DFT results

r2SCAN+U predicts that Mn₂Ba₂CsF₁₁ (I4/mmm) has a largest spin moment within a sphere of 3.29 μB.
r2SCAN gives CoMn₂ (Pnma) a largest spin moment within a sphere of 3.43 μB, a mean spin splitting in the top 1 eV of filled states of 0.054 eV, a mean spin splitting in the bottom 1 eV of empty states of 0.062 eV, a largest spin polarisation of a current of 20 % and a best other order less best altermagnet of 59 meV per magnetic atom.
r2SCAN+U predicts that RuCrGaO₆ (P4₂nm) has a largest spin moment within a sphere of 1.83 μB and a best other order less best altermagnet of -44 meV per magnetic atom.
r2SCAN+U gives MgNi3(P2O7)2 (P21/c) a largest spin moment within a sphere of 1.73 μB, a mean spin splitting in the top 1 eV of filled states of 0.016 eV, a mean spin splitting in the bottom 1 eV of empty states of 0.003 eV and a best other order less best altermagnet of 0.4 meV per magnetic atom.